Q: What does DFT-r2SCAN give for a Zn atom (bonded to 4 O; 2.34 Å from the defect) at interstitial H (charge +1; as a hydroxyl; nearest metals Ga at 2.2 Å, Zn at 2.3 Å, Zn at 2.3 Å, Zn at 2.7 Å and Zn at 2.8 Å) in non-crystalline In–Ga–Zn oxide with [In]:[Ga]:[Zn] = 1:3:6 (remark: not checked against measurements; a learned potential made the glass; includes a lasting rearrangement of the glass; without the cell's charged background, about 0.2 eV higher per unit of positive charge; with the core hole its sign may differ)?
A: The initial-state Zn 1s core-level binding energy shift relative to the Zn average in the defect-free film is 0.28 eV and the initial-state ΔBE(Zn 1s) vs. the same atom without the defect is -0.07 eV.

Task: estimate the DFT-r2SCAN result for a Zn atom (bonded to 3 O and 1 H; to 4 O without the defect; 1.92 Å from the defect) at an O vacancy holding two H (charge 0; as two H on metals; the missing O was bonded to 4 Zn; nearest metals Zn at 1.6 Å, Zn at 2.1 Å, Zn at 2.1 Å, Zn at 2.7 Å and Zn at 3.5 Å) in amorphous gallium zinc oxide with an atomic Ga:Zn ratio of 1:5 (remark: not checked against measurements; a learned potential made the glass; includes a lasting rearrangement of the glass; with the core hole its sign may differ).
Answer: initial-state Zn 1s core-level binding energy shift relative to the Zn average in the defect-free film 0.58 eV and initial-state ΔBE(Zn 1s) vs. the same atom without the defect 0.83 eV

Q: What does DFT-r2SCAN give for a Zn atom (bonded to 3 O; to 4 O without the defect; 3.69 Å from the defect) at an O vacancy holding one H (charge -1; as H on metal; the missing O was bonded to 4 Zn; nearest metals Zn at 1.7 Å, Zn at 1.8 Å, Zn at 2.3 Å, Zn at 3.2 Å and Zn at 3.4 Å) in amorphous indium zinc oxide with an atomic In:Zn ratio of 1:2 (remark: not checked against measurements; a learned potential made the glass; it may ionize in a larger cell; metals trap two of the electrons, and in HSE06 such forms are almost never as stable as charge +1; includes a lasting rearrangement of the glass; without the cell's charged background, about 0.2 eV higher per unit of positive charge; with the core hole its sign may differ)?
A: The initial-state Zn 1s core-level binding energy shift relative to the Zn average in the defect-free film is 0.54 eV and the initial-state ΔBE(Zn 1s) vs. the same atom without the defect is 0.31 eV.